Computed values

orthorhombic RhPd3Ge2 (Pmc21) was studied in r²SCAN, where its mean Bader charge (Rh) equals -0.21 e, its mean Bader charge (Pd) equals -0.25 e and its mean Bader charge (Ge) equals 0.48 e.
monoclinic BaCu3Ge2 (C2/m) was studied in r²SCAN, where its interband ε2 (0.5 eV) equals 28, its interband ε2 (0.75 eV) equals 29, its interband ε2 (1 eV) equals 24, its interband ε2 (1.25 eV) equals 20, its interband ε2 (1.5 eV) equals 23 and its interband ε2 (2 eV) equals 16.
ScAg2In (Fm-3m) was studied in r²SCAN, where its reflectance (450 nm) equals 44 %, its reflectance (550 nm) equals 41 %, its reflectance (633 nm) equals 54 % and its reflectance (650 nm) equals 54 %.
trigonal LiMgPd2In2 (P-3m1) was studied in r²SCAN, where its width of hyperbolic range equals 0.00 eV and its mean interband ε2 from 800 to 2500 nm equals 27.
Within r²SCAN, orthorhombic AuGeSi (Amm2) is found to have a permittivity at 633 nm (ε1) of 11 and a permittivity at 633 nm (ε2) of 12.
orthorhombic CaYCuS3 (Cmcm) was studied in r²SCAN shifted to the HSE06 gap, where its refractive index at long wavelengths equals 2.46, its electronic permittivity equals 6.03, its refractive index at 589 nm equals 2.61, its birefringence at long wavelengths equals 0.067, its birefringence at 589 nm equals 0.068 and its onset of direct absorption at 1 per μm equals 2.88 eV.
Within r²SCAN, tetragonal Ba2Cu4GaGe3 (P-4m2) is found to have a mean Bader basin volume (Ba) of 24.5 Å³, a mean Bader basin volume (Cu) of 16.5 Å³, a mean Bader basin volume (Ga) of 18.8 Å³ and a mean Bader basin volume (Ge) of 22.1 Å³.
SmBi3S6 (P21/m) was studied in r²SCAN+rVV10, where its electron mass (along b) equals 0.58 m_e, its electron mass (at 5° from the normal to the bc plane) equals 0.77 m_e and its electron mass (at 5° from c) equals 2.6 m_e.
Within r²SCAN+rVV10, Rb3U3VS8 (R-3m) is found to have a magnetisation of 0.28 T and a spin polarisation at Fermi level of 100 %.
monoclinic C13H12O2S2 (P21) was studied in r²SCAN+rVV10 shifted to the HSE06 gap, where its onset of direct absorption at 1 per μm equals 3.58 eV, its calculated onset above band gap equals 0.00 eV, its onset of direct absorption at 10 per μm equals 3.58 eV, its direct absorption at 589 nm equals 0.00 per μm and its efficiency of an ideal solar cell 0.5 μm thick by direct absorption equals 1.0 %.
orthorhombic vanadium phosphide (VP) (Pnma) was studied in r²SCAN, where its mean Bader charge (V) equals 1.14 e and its mean Bader charge (P) equals -1.14 e.
tetragonal Sr2IrPd3Sn4 (P-4m2) was studied in r²SCAN, where its absorption of a small sphere in water (400 to 700 nm) equals 33 μm²/μm³ and its absorption of a small sphere in water (700 to 1350 nm) equals 4.6 μm²/μm³.
Within r²SCAN+rVV10, rhombohedral CaSn2Sb2 (R-3m) is found to have a states at the Fermi level per eV per atom of its element (Ca 3d) of 0.019, a states at the Fermi level per eV per atom of its element (Sn 5s) of 0.021, a states at the Fermi level per eV per atom of its element (Sn 5p) of 0.052, a states at the Fermi level per eV per atom of its element (Sb 5s) of 0.010 and a states at the Fermi level per eV per atom of its element (Sb 5p) of 0.037.
Within r²SCAN, Mg8SnBi2 (C2/m) is found to have a states at the Fermi level of 0.38 per eV per atom.
Within r²SCAN, MnPd3Ga2 (P4/mmm) is found to have a magnetic moment of 0.0 μB per atom.
tetragonal Sc2ZrIr9 (P4/mmm) was studied in r²SCAN, where its states at the Fermi level equals 1.04 per eV per atom.
Within r²SCAN, tetragonal V3Fe (P4/mmm) is found to have a width of hyperbolic range of 0.00 eV and a mean interband ε2 from 800 to 2500 nm of 44.
Sc3Zn2Si3 (Cmcm) was studied in r²SCAN, where its mean interband ε2 from 800 to 2500 nm equals 32.
tumchaite (Na2ZrSi4O11·2H2O) was studied in r²SCAN, where its electrons per atom (filled shells, Zr 4d) equals 1.7, its band centre from the valence band top (filled shells, Zr 4d) equals -2.98 eV, its electrons per atom (filled shells, H 1s) equals 0.4, its band centre from the valence band top (filled shells, H 1s) equals -6.41 eV, its electrons per atom (filled shells, Si 3p) equals 0.9 and its band centre from the valence band top (filled shells, Si 3p) equals -4.33 eV.
Y3Co3Ga8 (Immm) was studied in r²SCAN, where its mean Bader basin volume (Y) equals 15.4 Å³, its mean Bader basin volume (Co) equals 14.6 Å³ and its mean Bader basin volume (Ga) equals 18.6 Å³.
monoclinic La4Ir4Ge3 (C2/c) was studied in r²SCAN, where its electrons per atom (filled shells, La 5d) equals 2.1, its band centre from the Fermi level (filled shells, La 5d) equals -2.86 eV, its electrons per atom (filled shells, La 4f) equals 0.2, its band centre from the Fermi level (filled shells, La 4f) equals -2.11 eV, its electrons per atom (filled shells, Ir 5d) equals 8.0 and its band centre from the Fermi level (filled shells, Ir 5d) equals -2.81 eV.
Within r²SCAN+rVV10, La14CSb8O7 (P4bm) is found to have an electrons per atom (filled shells, Sb 5s) of 1.5, a band centre from the Fermi level (filled shells, Sb 5s) of -8.73 eV, an electrons per atom (filled shells, Sb 5p) of 3.9, a band centre from the Fermi level (filled shells, Sb 5p) of -1.84 eV, an electrons per atom (filled shells, O 2p) of 4.7 and a band centre from the Fermi level (filled shells, O 2p) of -4.54 eV.
Within r²SCAN, trigonal Sr2Cu4AlSi (P-3m1) is found to have a width of hyperbolic range of 0.32 eV and a mean interband ε2 from 800 to 2500 nm of 20.
Within HSE06, Cs3Rb2KF6 (C2/m) is found to have a calculated least direct gap of 7.55 eV and a calculated band gap with spin-orbit coupling of 7.50 eV.